Ca2Pd2In (#15)
functional: SevenNet-0 (machine-learned potential)
atomic volume: 23.6 A^3/atom